Calculations on an O atom (bonded to H and C; donating an H bond to O) of intact adsorbed CF3COOH on clean α-Al2O3(0001) (surface coverage 0.73 nm⁻²) with r2SCAN ΔSCF on r2SCAN+rVV10 geometries (remark: not checked against measurements; at best metastable, as a reacted form is lower; a bond of the surface opens) yield an O 1s core-level shift (CLS) from the O with H and C as bonded neighbors in an isolated CF3COOH molecule of -4.03 eV, an initial-state part of the O 1s shift (relative to O bonded to H and C in gaseous CF3COOH) of -2.63 eV and a final-state (screening) part of the O 1s shift (relative to O bonded to H and C in gaseous CF3COOH) of -1.40 eV.
With PBEsol on r2SCAN+rVV10 geometries, we obtain for the 3-cation-layer free-standing (0001) slab of hexagonal wurtzite GaN (P63mc) ((2×2) surface cell, OH⁻ on the positive face and H⁺ on the negative face, 3 of each added per 35 Å²) (remark: not checked against measurements; rough, as the bare film leaves this phase) an E_ads per charge pair put on the faces of the bare film by taking up H2O (negative if favourable) of -2.326 eV.